Simulation summary

1. TlPbBr₃ (space group Pm3̄m, #221): DFT (PBEsol) bulk modulus B 23 GPa